Calculated properties

Task: estimate the r²SCAN ΔSCF on HSE06 geometries result for an O atom (bonded to 3 Hf at 2.02 to 2.25 Å; 2.3 Å from the defect's centre; 3.3 Å into the amorphous HfO2 from the SiO2/HfO2 interface nearest the channel's upper face) at an O vacancy (charge +2; 2.7 Å into the amorphous HfO2 from the SiO2/HfO2 interface nearest the channel's upper face) in a stack of HfO2/SiO2/Si(001) (remark: atoms' shifts narrowly missed their lab check; one small model of the interface; a final state kept from drawing electrons into an empty level).
Answer: O 1s CLS vs. the same atom with the defect absent 0.77 eV

Q: What does HSE06 ΔSCF give for an O atom (bonded to 3 Al at 1.76 to 1.89 Å; 2.3 Å from the defect's centre; 1.9 Å into the amorphous Al2O3 from the interface) at an O vacancy (charge 0; 0.1 Å into the amorphous Al2O3 from the interface) in a stack of amorphous Al2O3 with an amorphous HfO2 overlayer (remark: atoms' shifts narrowly missed their lab check; one small model of the interface; a lower structure may be missing)?
A: The O 1s binding energy shift relative to the average inside the defect-free amorphous Al2O3 is -0.20 eV.

Task: estimate the r²SCAN ΔSCF result for an O atom (bonded to 3 Hf at 2.01 to 2.12 Å; 2.6 Å from the defect's centre; 3.5 Å into the monoclinic HfO2(001) from the electrode's outer plane) at interstitial O (1.9 Å into the monoclinic HfO2(001) from the electrode's outer plane) in a stack of Ti3AlC–monoclinic HfO2–Ti3AlC junction with all three layers (001)-oriented (remark: atoms' shifts narrowly missed their lab check; one small model of the interface; the stack's own moments are left out).
Answer: O 1s CLS vs. the same atom with the defect absent -0.05 eV

Q: What does all-electron r²SCAN ΔSCF on r²SCAN+rVV10 geometries give for an O atom (bonded to 2 C) of gaseous tetrahydrofuran (THF) (isolated molecule)?
A: The O 1s BE shift from O with 2 bonded H neighbors in H2O vapor is -1.92 eV.

Task: estimate the LAK ΔSCF on r²SCAN geometries result for an O atom (neighbours Zn at 1.97 Å (which has 4 O), Zn at 1.98 Å (4 O), Zn at 1.99 Å (5 O), In at 2.20 Å (5 O); 2.56 Å from the defect) at interstitial H (charge -1; as H on metal; nearest metals Zn at 1.8 Å, In at 1.9 Å, In at 2.3 Å, Zn at 2.8 Å and Zn at 3.2 Å) in amorphous In-Zn oxide (In:Zn = 1:2) (remark: not checked against measurements; a learned potential made the glass; usually not the lowest form at this charge; includes a lasting rearrangement of the glass; without the cell's charged background, about 0.2 eV higher per unit of positive charge).
Answer: O 1s BE shift vs. mean O BE of the defect-free film 0.00 eV

Q: What does r²SCAN ΔSCF give for an O atom (neighbours Zn at 1.90 Å (which has 4 O), Zn at 1.93 Å (4 O), Zn at 1.97 Å (3 O), In at 2.22 Å (6 O); 3.11 Å from the defect) at interstitial H (charge -1; as H on metal; nearest metals Zn at 1.6 Å, In at 1.9 Å, Zn at 2.2 Å, Zn at 3.1 Å and In at 3.2 Å) in amorphous ternary oxide containing indium and zinc in a mole ratio of 1 to 5 (remark: not checked against measurements; a learned potential made the glass; usually not the lowest form at this charge; includes a lasting rearrangement of the glass; without the cell's charged background, about 0.2 eV higher per unit of positive charge)?
A: The O 1s BE shift vs. mean O BE of the defect-free film is 0.22 eV.

Q: What does r²SCAN ΔSCF on HSE06 geometries give for an O atom (bonded to 2 Si at 1.63 to 1.65 Å with an angle of 137°; 2.5 Å from the defect's centre; at the Si0.75Ge0.25/SiO2 interface at the channel's lower face) at interstitial H (charge -1; 1.3 Å into the amorphous SiO2 from the Si0.75Ge0.25/SiO2 interface at the channel's lower face) in a stack of HfO2/SiO2 on strained Si0.75Ge0.25(001) with the in-plane lattice constant of Si (remark: atoms' shifts narrowly missed their lab check; one small model of the interface; the alloy is an ordered stand-in)?
A: The O 1s CLS vs. the same atom with the defect absent is -0.44 eV.

Task: estimate the r²SCAN ΔSCF result for an O atom (of a hydroxyl; neighbours Ga at 2.05 Å (which has 5 O), In at 2.25 Å (3 O), In at 2.28 Å (6 O); H at 1.021 Å; 1.02 Å from the defect) at interstitial H (charge -1; as a hydroxyl; nearest metals Ga at 2.3 Å, Ga at 2.5 Å, In at 2.6 Å, In at 3.1 Å and In at 3.2 Å) in amorphous multicomponent oxide with In, Ga and Zn cations in a mole ratio of 3:2:1 (remark: a learned potential made the glass; metals trap two of the electrons, and in HSE06 such forms are almost never as stable as charge +1; includes a lasting rearrangement of the glass; without the cell's charged background, about 0.2 eV higher per unit of positive charge).
Answer: O 1s BE shift vs. mean O BE of the defect-free film 0.55 eV

Task: estimate the PBEsol ΔSCF on HSE06+D3(BJ) geometries result for an O atom (bonded to 1 H at 0.97 Å and 2 Hf at 2.10 to 2.19 Å; bonded to the added H; 1.0 Å into the amorphous HfO2 from the interface) at Cl on S's site with added H (charge +2; 0.6 Å into the monolayer MoS2 from the interface) in a stack of amorphous HfO2 on monolayer MoS2 (remark: atoms' shifts narrowly missed their lab check; one small model of the interface).
Answer: O 1s binding energy shift relative to the average inside the defect-free amorphous HfO2 1.51 eV, initial-state component of the O 1s binding-energy shift, referenced to the average peak position inside the pristine a-HfO2 1.06 eV and ΔBE(O 1s), final-state component, w.r.t. avg. BE inside defect-free a-HfO2 0.45 eV

Q: What does HSE06 ΔSCF on r²SCAN geometries give for an O atom (neighbours Ga at 1.75 Å (which has 4 O), Ga at 1.76 Å (4 O); 1.56 Å from the defect) at an O vacancy (charge +2; the missing O was bonded to 2 Ga; nearest metals Ga at 2.7 Å, Ga at 2.7 Å, Ga at 2.9 Å, Ga at 2.9 Å and Ga at 3.4 Å) in amorphous ternary oxide containing indium and gallium in a mole ratio of 1 to 5 (remark: not checked against measurements; a learned potential made the glass; includes a lasting rearrangement of the glass; without the cell's charged background, about 0.2 eV higher per unit of positive charge)?
A: The O 1s BE shift vs. mean O BE of the defect-free film is -0.87 eV.

Q: What does HSE06 ΔSCF on r²SCAN+rVV10 geometries give for an O atom (bonded to C) of intact adsorbed CO2 on fluorinated (001)-oriented m-HfO2 slab with 7.6 bridge-bonded F atoms per nm² (coverage 0.95 per nm²) (remark: not checked against measurements; one of several forms of this termination; the surface is metastable, as it has a lower form; less sure, as electrons probably drifted into a level that the hole pulls down)?
A: The ΔBE(O 1s) vs. O bonded to C in CO2(g) is -0.32 eV.

Q: What does HSE06 ΔSCF give for an O atom (bonded to 3 Al at 1.81 to 1.83 Å; 2.6 Å from the defect's centre; 2.3 Å into the amorphous Al2O3 from the interface) at an O vacancy (charge +2; at the interface) in a stack of Hf0.5Zr0.5O2 (orthorhombic, (100) orientation) on Al2O3 (amorphous) (remark: atoms' shifts narrowly missed their lab check; one small model of the interface; the alloy is an ordered stand-in; includes this model's interface dipole)?
A: The O 1s BE shift with respect to the mean line of pristine o-Hf0.5Zr0.5O2 is 1.38 eV.

Q: What does HSE06 ΔSCF give for an O atom (bonded to 2 Si at 1.61 Å with an angle of 148°; 3.3 Å from the defect's centre; 0.8 Å into the amorphous SiO2 from the interface) at a Si dangling bond (backed by two Si and one Ge, a model of the Pb1 centre) (charge 0; spin moment 1 μB; 1.0 Å into the Si0.5Ge0.5 from the interface) in a stack of film of SiO2 on (001) Si0.5Ge0.5 fully strained to Si (remark: atoms' shifts narrowly missed their lab check; one small model of the interface; the alloy is an ordered stand-in; the mean of any spin-split line)?
A: The O 1s binding energy shift relative to the average inside the defect-free amorphous SiO2 is -0.70 eV.

Q: What does HSE06 ΔSCF give for an O atom (bonded to 2 Ga at 1.96 to 2.09 Å, 1 Zn at 1.98 Å and 1 In at 2.08 Å; 2.5 Å from the defect's centre; 3.4 Å into the amorphous InGaZnO4 from the interface) at an O vacancy with 2 N in place of 2 O beside it (charge 0; 2.6 Å into the amorphous InGaZnO4 from the interface) in a stack of model 2 of an amorphous SiO2 film on amorphous InGaZnO4 (remark: atoms' shifts narrowly missed their lab check; one small model of the interface; includes a wider rearrangement of the stack; atoms move off their sites)?
A: The O 1s CLS vs. the same atom with the defect absent is 0.43 eV.

Task: estimate the HSE06 ΔSCF on r²SCAN geometries result for an O atom (of a hydroxyl; neighbours Zn at 2.01 Å (which has 4 O), In at 2.24 Å (4 O); H at 0.977 Å; 0.98 Å from the defect) at interstitial H (charge -1; as a hydroxyl; nearest metals Zn at 2.5 Å, In at 2.7 Å, Zn at 2.7 Å, Zn at 2.8 Å and In at 3.1 Å) in amorphous multicomponent oxide with In, Ga and Zn cations in a mole ratio of 2:1:3 (remark: a learned potential made the glass; metals trap two of the electrons, and in HSE06 such forms are almost never as stable as charge +1; includes a lasting rearrangement of the glass; without the cell's charged background, about 0.2 eV higher per unit of positive charge).
Answer: O 1s BE shift vs. mean O BE of the defect-free film 0.64 eV

Task: estimate the r²SCAN ΔSCF on r²SCAN+rVV10 geometries result for an O atom (in C5H7O2; bonded to C, and to 2 Y of the surface) of reacted acetylacetone (enol) (split into C5H7O2 (on Y) and H (on O)) on hydroxylated bixbyite Y2O3(111) surface with 3.1 bridging OH groups per nm² (coverage 0.52 per nm²) (remark: not checked against measurements; other products may be lower).
Answer: ΔBE(O 1s) relative to gas-phase acacH (O bonded to C) -1.46 eV, initial-state part of the O 1s shift (relative to O bonded to C in gaseous Hacac) -0.13 eV and screening contribution to the O 1s CLS vs. O bonded to C in gas-phase acacH -1.33 eV

Task: estimate the PBEsol ΔSCF on r²SCAN+rVV10 geometries result for an O atom (in C11H19O2; bonded to C, and to Zr of the surface; accepting an H bond from O; one of 2 alike) of reacted 2,2,6,6-tetramethyl-3,5-heptanedione (enol) (split into C11H19O2 (on Zr) and H (on O)) on hydroxylated m-ZrO2(-111) slab with 4.5 bridge-bonded OH per nm² of surface (coverage 0.56 per nm²) (remark: not checked against measurements; other products may be lower).
Answer: core-level O 1s binding-energy shift (relative to O bonded to C in gaseous Hthd) -0.69 eV

Q: What does PBEsol ΔSCF on r²SCAN geometries give for an O atom (bonded to 2 Zr at 2.13 to 2.31 Å and 2 Hf at 2.17 to 2.30 Å; 3.5 Å from the defect's centre; 4.1 Å into the orthorhombic Hf0.5Zr0.5O2 from the electrode's outer plane that the polarization points away from) at interstitial H (1.5 Å into the orthorhombic Hf0.5Zr0.5O2 from the electrode's outer plane that the polarization points away from) in a stack of orthorhombic Hf0.5Zr0.5O2 sandwiched between W(001) electrodes (remark: atoms' shifts narrowly missed their lab check; one small model of the interface; the shift's zero is unsure by a few tenths of an eV)?
A: The oxygen 1s binding-energy shift relative to the mean line of defect-free orthorhombic Hf0.5Zr0.5O2 atoms 3 to 5.5 Å from the metal is -0.06 eV, the initial-state part of the O 1s shift (relative to the mean line 3 to 5.5 Å from the metal in the orthorhombic Hf0.5Zr0.5O2 without the defect) is 0.03 eV and the final-state (screening) part of the O 1s shift (relative to the mean line 3 to 5.5 Å from the metal in the orthorhombic Hf0.5Zr0.5O2 without the defect) is -0.09 eV.

Q: What does LAK ΔSCF on r²SCAN geometries give for an O atom (neighbours In at 2.20 Å (which has 6 O), In at 2.25 Å (6 O), In at 2.34 Å (6 O), In at 2.44 Å (4 O); 3.35 Å from the defect) at an O vacancy holding one H (charge -1; as H on metal; the missing O was bonded to 4 In; nearest metals In at 2.2 Å, In at 2.3 Å, In at 2.5 Å, In at 2.6 Å and Ga at 3.5 Å) in amorphous In-Ga-Zn oxide (In:Ga:Zn = 3:1:1) (remark: not checked against measurements; a learned potential made the glass; it may ionize in a larger cell; metals trap two of the electrons, and in HSE06 such forms are almost never as stable as charge +1; without the cell's charged background, about 0.2 eV higher per unit of positive charge)?
A: The O 1s BE shift vs. mean O BE of the defect-free film is -1.12 eV.

Q: What does LAK ΔSCF on r²SCAN geometries give for an O atom (neighbours In at 2.06 Å (which has 5 O), In at 2.12 Å (6 O), In at 2.15 Å (6 O); 3.86 Å from the defect) at an O vacancy (charge +2; the missing O was bonded to 4 In; nearest metals In at 2.1 Å, In at 2.1 Å, In at 2.6 Å, In at 3.0 Å and In at 3.5 Å) in am-In2O3 (remark: not checked against measurements; a learned potential made the glass; without the cell's charged background, about 0.2 eV higher per unit of positive charge)?
A: The O 1s BE shift vs. mean O BE of the defect-free film is -0.31 eV.

Q: What does PBEsol ΔSCF on r²SCAN geometries give for a nearest-neighbor Ga(Al)–Hf(Al) pair in α-Al2O3 (charge +1, atom: O with 2 Al at 1.87 to 1.88 Å, 1 Ga at 2.11 Å and 1 Hf at 2.11 Å, 2.1 Å from the defect) (remark: such values missed their lab check)?
A: The EB(O 1s) − EB(O 1s, perfect crystal) is 0.33 eV.

Task: estimate the r²SCAN ΔSCF on HSE06 geometries result for an O atom (bonded to 1 H at 0.99 Å and 2 Al at 1.79 to 1.86 Å; bonded to the added H; 0.4 Å into the amorphous In3GaZn2O8 from the interface) at C on O's site with added H (charge +7; 0.6 Å into the amorphous In3GaZn2O8 from the interface) in a stack of amorphous In3GaZn2O8 with an amorphous Al2O3 overlayer (remark: atoms' shifts narrowly missed their lab check; one small model of the interface; includes a wider rearrangement of the stack; an unsure alignment; atoms move off their sites).
Answer: O 1s CLS vs. the same atom with the defect absent 2.24 eV

Task: estimate the LAK ΔSCF on r²SCAN geometries result for a hydroxyl's O at an O vacancy holding two H (charge +2) in amorphous In-Ga-Zn oxide (In:Ga:Zn = 1:1:2) (remark: a learned potential made the glass; without the cell's charged background, about 0.2 eV higher per unit of positive charge; some sites include a lasting rearrangement of the glass).
Answer: O 1s BE shift vs. the defect-free film's O mean (average of 8 sites) 1.80 eV, O 1s core-level binding energy shift relative to the O average in the defect-free film (minimum over 8 sites) 1.30 eV and O 1s BE shift vs. the defect-free film's O mean (highest of 8 sites) 2.14 eV

Q: What does LAK ΔSCF on r²SCAN geometries give for an O atom (neighbours In at 2.08 Å (which has 5 O), In at 2.11 Å (5 O), In at 2.18 Å (6 O); 2.24 Å from the defect) at an O vacancy (charge +2; the missing O was bonded to 3 In; nearest metals In at 2.2 Å, In at 2.3 Å, In at 2.5 Å, In at 3.4 Å and In at 3.4 Å) in amorphous ternary oxide containing indium and gallium in a mole ratio of 2 to 1 (remark: not checked against measurements; a learned potential made the glass; without the cell's charged background, about 0.2 eV higher per unit of positive charge)?
A: The O 1s BE shift vs. mean O BE of the defect-free film is 0.52 eV.

Q: What does r²SCAN ΔSCF give for an O atom (neighbours Ga at 1.84 Å (which has 4 O), Ga at 1.85 Å (4 O), Ga at 1.92 Å (5 O); 3.8 Å from the defect) at interstitial H (charge -1; as H on metal; nearest metals Ga at 1.6 Å, Ga at 2.6 Å, Ga at 2.7 Å, Ga at 2.8 Å and Zn at 2.9 Å) in amorphous ternary oxide containing gallium and zinc in a mole ratio of 5 to 1 (remark: not checked against measurements; a learned potential made the glass; usually not the lowest form at this charge; without the cell's charged background, about 0.2 eV higher per unit of positive charge)?
A: The O 1s BE shift vs. mean O BE of the defect-free film is 0.80 eV.

Q: What does r²SCAN ΔSCF give for an O atom (of a hydroxyl; neighbours Ga at 2.24 Å (which has 6 O), In at 2.26 Å (5 O), In at 2.28 Å (6 O); H at 0.969 Å; 0.97 Å from the defect) at interstitial H (charge -1; as a hydroxyl; nearest metals Ga at 2.4 Å, In at 2.6 Å, In at 2.7 Å, In at 2.8 Å and In at 2.9 Å) in amorphous ternary oxide containing indium and gallium in a mole ratio of 3 to 1 (remark: a learned potential made the glass; metals trap two of the electrons, and in HSE06 such forms are almost never as stable as charge +1; includes a lasting rearrangement of the glass; without the cell's charged background, about 0.2 eV higher per unit of positive charge)?
A: The O 1s BE shift vs. mean O BE of the defect-free film is 1.48 eV.

Task: estimate the LAK ΔSCF on r²SCAN geometries result for an O atom (neighbours In at 2.06 Å (which has 6 O), In at 2.09 Å (5 O), In at 2.11 Å (6 O); 2.67 Å from the defect) at an O vacancy with one H 3.7 Å away (charge -1; as H on metal; the missing O was bonded to 3 In; the metals nearest to the vacant site are In at 1.9 Å, In at 2.0 Å, In at 2.4 Å, In at 2.7 Å and Zn at 4.0 Å) in amorphous In-Zn oxide (In:Zn = 5:1) (remark: not checked against measurements; a learned potential made the glass; the structure isn't a minimum in HSE06; it may ionize in a larger cell; metals trap two of the electrons, and in HSE06 such forms are almost never as stable as charge +1; without the cell's charged background, about 0.2 eV higher per unit of positive charge).
Answer: O 1s BE shift vs. mean O BE of the defect-free film -0.95 eV

Task: estimate the HSE06 ΔSCF on r²SCAN geometries result for a Co(Al) center in rhombohedral perovskite LaAlO3 (charge 0, atom: O with 1 Al at 1.92 Å, 1 Co at 1.92 Å and 4 La at 2.48 to 2.87 Å, 1.9 Å from the defect) (remark: such values missed their lab check).
Answer: EB(O 1s) − EB(O 1s, perfect crystal) 0.00 eV

Q: What does r²SCAN ΔSCF give for a Tc(Ti) center in tetragonal SrTiO3 (charge +3, atom: O with 1 Tc at 1.86 Å, 1 Ti at 2.16 Å and 4 Sr at 2.75 to 2.90 Å, 1.9 Å from the defect) (remark: such values missed their lab check; less sure, as charge may have moved towards the hole)?
A: The O 1s core-level shift relative to the same site in the perfect crystal is 0.69 eV, the O 1s BE shift referenced to the mean over O sites in the pristine host is 0.70 eV and the screening contribution to the O 1s binding-energy shift with respect to the corresponding site in the pristine crystal is -0.51 eV.

Task: estimate the HSE06 ΔSCF result for an O atom (bonded to 1 Si at 1.59 Å and 1 Sb at 1.94 Å with an angle of 142°; bonded to the added Sb; 4.8 Å into the amorphous SiO2 from the interface at the Si face (0001) of 4H-SiC) at a Si dangling bond (backed by three O) with Sb in place of the Si (charge 0; 4.8 Å into the amorphous SiO2 from the interface at the Si face (0001) of 4H-SiC) in a stack of SiO2/4H-SiC structure with polar interfaces (remark: atoms' shifts narrowly missed their lab check; one small model of the interface).
Answer: O 1s binding energy shift relative to the average inside the defect-free amorphous SiO2 -1.22 eV

Task: estimate the r²SCAN ΔSCF on r²SCAN+rVV10 geometries result for an O atom (bonded to C; one of 3 alike) of intact adsorbed Co(CO)3(NO) on clean Cu(111) surface (coverage 1.14 per nm²) (remark: not checked against measurements).
Answer: O 1s binding energy shift relative to O bonded to C in gas-phase Co(CO)3(NO) (work function of the adsorbate-free surface added) -2.88 eV, O 1s BE shift, initial-state part (adsorbate-free surface WF added, reference: O bonded to C in gas-phase Co(CO)3(NO)) -0.25 eV and electronic relaxation part of the work-function-corrected oxygen 1s XPS shift vs. O attached to C in Co(CO)3(NO) vapour (Φ of the adsorbate-free surface added) -2.63 eV

Q: What does r²SCAN ΔSCF on r²SCAN+rVV10 geometries give for an O atom (bonded to C, and to 3 Ta of the surface; one of 4 alike) of intact adsorbed Mo(CO)6 on bare Ta(110) (coverage 0.81 per nm²) (remark: not checked against measurements)?
A: The O 1s XPS chemical shift (work function of the adsorbate-free surface added) from O bound to C in gas-phase molybdenum hexacarbonyl is -2.70 eV, the initial-state part of the O 1s shift (relative to O bonded to C in gaseous hexacarbonylmolybdenum, after adding the adsorbate-free surface's work function) is 0.27 eV and the final-state (screening) part of the O 1s shift (relative to O bonded to C in gaseous hexacarbonylmolybdenum, after adding the adsorbate-free surface's work function) is -2.97 eV.